YO [P-3m1]
functional: r2SCAN+rVV10
elastic constant (C11): 182 GPa
elastic constant (C12): 95.1 GPa
elastic constant (C13): 32.7 GPa
elastic constant (C33): 112 GPa
elastic constant (C44): 29.3 GPa
elastic constant (C14): -10.2 GPa

Ti2IrTe6 [C2/m]
functional: r2SCAN+rVV10
elastic constant (C44): 18.8 GPa
elastic constant (C55): 21.5 GPa
elastic constant (C66): 15.2 GPa
elastic constant (C15): 5.8 GPa
elastic constant (C25): 0.6 GPa
elastic constant (C35): 16.6 GPa

K3In(IO3)6 [No. 2]
functional: DFT (r2SCAN)
elastic constant (C44): 21.4 GPa
elastic constant (C55): 22.3 GPa
elastic constant (C66): 20.2 GPa
elastic constant (C14): -1.4 GPa
elastic constant (C15): 3.2 GPa
elastic constant (C16): 5.7 GPa

bromine(I) chloride [No. 63]
functional: r2SCAN+rVV10
elastic constant (C11): 18.3 GPa
elastic constant (C12): 6.1 GPa
elastic constant (C13): 6.9 GPa
elastic constant (C22): 16.9 GPa
elastic constant (C23): 15.0 GPa
elastic constant (C33): 37.8 GPa

MgZnSe2 [P3m1]
functional: DFT (r2SCAN)
remark: elastically unstable
elastic constant (C11): 59.5 GPa
elastic constant (C12): 67.5 GPa
elastic constant (C13): 26.5 GPa
elastic constant (C33): 106 GPa
elastic constant (C44): -7.0 GPa
elastic constant (C14): -29.0 GPa

NiVF6 [No. 2]
functional: r2SCAN+U
elastic constant (C45): -0.6 GPa
elastic constant (C46): -6.1 GPa
elastic constant (C56): 24.3 GPa

Ca2Zn2Al [Immm]
functional: DFT (r2SCAN)
elastic constant (C44): 29.9 GPa
elastic constant (C55): 22.7 GPa
elastic constant (C66): 54.4 GPa

YAsO3 [No. 160]
functional: DFT (r2SCAN)
elastic constant (C11): 152 GPa
elastic constant (C12): 101 GPa
elastic constant (C13): 52.9 GPa
elastic constant (C33): 63.0 GPa
elastic constant (C44): 19.8 GPa
elastic constant (C14): 8.0 GPa

AgAsOS [No. 4]
functional: DFT (r2SCAN)
elastic constant (C11): 49.8 GPa
elastic constant (C12): 23.2 GPa
elastic constant (C13): 18.4 GPa
elastic constant (C22): 57.1 GPa
elastic constant (C23): 12.1 GPa
elastic constant (C33): 31.2 GPa

Y2BiIrO8 [No. 65]
functional: DFT (r2SCAN)
elastic constant (C44): 43.7 GPa
elastic constant (C55): 102 GPa
elastic constant (C66): 22.0 GPa

La3SbSe2 [No. 164]
functional: r2SCAN+rVV10
elastic constant (C11): 115 GPa
elastic constant (C12): 37.0 GPa
elastic constant (C13): 54.3 GPa
elastic constant (C33): 95.8 GPa
elastic constant (C44): 57.7 GPa
elastic constant (C14): 25.5 GPa

Mg15In [No. 187]
functional: DFT (r2SCAN)
elastic constant (C11): 73.7 GPa
elastic constant (C12): 27.6 GPa
elastic constant (C13): 21.5 GPa
elastic constant (C33): 79.7 GPa
elastic constant (C44): 19.6 GPa

Zr3PdPt2In2Ga [No. 38]
functional: DFT (r2SCAN)
elastic constant (C44): 73.0 GPa
elastic constant (C55): 84.6 GPa
elastic constant (C66): 80.9 GPa

LiYbW2O8 [No. 13]
functional: DFT (r2SCAN)
elastic constant (C44): 33.1 GPa
elastic constant (C55): 47.2 GPa
elastic constant (C66): 59.9 GPa
elastic constant (C15): -9.4 GPa
elastic constant (C25): 22.1 GPa
elastic constant (C35): -4.5 GPa

TlFeF3 [No. 65]
functional: r2SCAN+U
remark: elastically unstable
elastic constant (C11): 128 GPa
elastic constant (C12): 66.1 GPa
elastic constant (C13): 52.8 GPa
elastic constant (C22): 131 GPa
elastic constant (C23): 54.3 GPa
elastic constant (C33): 126 GPa

Ag3AuIn3O8 [No. 2]
functional: DFT (r2SCAN)
elastic constant (C24): 2.5 GPa
elastic constant (C25): -4.5 GPa
elastic constant (C26): 3.6 GPa
elastic constant (C34): 8.1 GPa
elastic constant (C35): -17.2 GPa
elastic constant (C36): 2.6 GPa

Ho2Al3Si2 [No. 12]
functional: DFT (r2SCAN)
elastic constant (C11): 201 GPa
elastic constant (C12): 54.2 GPa
elastic constant (C13): 31.6 GPa
elastic constant (C22): 177 GPa
elastic constant (C23): 67.0 GPa
elastic constant (C33): 176 GPa

ZrNi4Zn8 [No. 139]
functional: DFT (r2SCAN)
elastic constant (C11): 264 GPa
elastic constant (C12): 76.3 GPa
elastic constant (C13): 79.5 GPa
elastic constant (C33): 243 GPa
elastic constant (C44): 60.6 GPa
elastic constant (C66): 34.9 GPa

LiCu2BP2O8(OH)2 [No. 15]
functional: DFT (r2SCAN)
elastic constant (C44): 52.2 GPa
elastic constant (C55): 56.1 GPa
elastic constant (C66): 38.9 GPa
elastic constant (C15): 31.7 GPa
elastic constant (C25): -1.8 GPa
elastic constant (C35): 19.9 GPa

Y2Cu6Zn [No. 164]
functional: DFT (r2SCAN)
elastic constant (C11): 136 GPa
elastic constant (C12): 72.0 GPa
elastic constant (C13): 92.9 GPa
elastic constant (C33): 142 GPa
elastic constant (C44): 37.4 GPa
elastic constant (C14): 21.4 GPa

Mg2NiNb2O8 [No. 15]
functional: r2SCAN+U
elastic constant (C11): 245 GPa
elastic constant (C12): 108 GPa
elastic constant (C13): 104 GPa
elastic constant (C22): 259 GPa
elastic constant (C23): 110 GPa
elastic constant (C33): 287 GPa

V2Cu [No. 11]
functional: DFT (r2SCAN)
elastic constant (C46): 10.0 GPa

ScNiP [No. 62]
functional: DFT (r2SCAN)
elastic constant (C44): 110 GPa
elastic constant (C55): 98.0 GPa
elastic constant (C66): 105 GPa

BaAl2P2 [No. 11]
functional: DFT (r2SCAN)
elastic constant (C44): 23.0 GPa
elastic constant (C55): 28.2 GPa
elastic constant (C66): 58.8 GPa
elastic constant (C15): -1.9 GPa
elastic constant (C25): -0.2 GPa
elastic constant (C35): -14.1 GPa

TlPO3 [P21/c]
functional: DFT (r2SCAN)
elastic constant (C44): 15.4 GPa
elastic constant (C55): 5.9 GPa
elastic constant (C66): 10.5 GPa
elastic constant (C15): 1.1 GPa
elastic constant (C25): 3.5 GPa
elastic constant (C35): 3.3 GPa

Gd3TaO7 [No. 2]
functional: DFT (r2SCAN)
elastic constant (C44): 78.2 GPa
elastic constant (C55): 93.7 GPa
elastic constant (C66): 84.8 GPa
elastic constant (C14): 5.5 GPa
elastic constant (C15): -3.4 GPa
elastic constant (C16): 3.2 GPa

PTeS3 [P21/c]
functional: r2SCAN+rVV10
elastic constant (C44): 13.3 GPa
elastic constant (C55): 14.0 GPa
elastic constant (C66): 9.9 GPa
elastic constant (C15): -2.6 GPa
elastic constant (C25): -6.5 GPa
elastic constant (C35): 1.0 GPa

La8RuAg2C [No. 2]
functional: DFT (r2SCAN)
elastic constant (C11): 47.9 GPa
elastic constant (C12): 26.9 GPa
elastic constant (C13): 25.0 GPa
elastic constant (C22): 61.7 GPa
elastic constant (C23): 29.4 GPa
elastic constant (C33): 63.7 GPa

La3YSc4O12 [Pm]
functional: DFT (r2SCAN)
elastic constant (C46): -3.5 GPa

C36H34O2 [No. 2]
functional: r2SCAN+rVV10
elastic constant (C45): 0.1 GPa
elastic constant (C46): -2.5 GPa
elastic constant (C56): 4.2 GPa

TlFeBr4 [No. 52]
functional: r2SCAN+U+rVV10
elastic constant (C44): 3.4 GPa
elastic constant (C55): 5.5 GPa
elastic constant (C66): 9.8 GPa

CoVO3 [No. 2]
functional: r2SCAN+U
elastic constant (C45): 2.5 GPa
elastic constant (C46): -0.5 GPa
elastic constant (C56): -4.8 GPa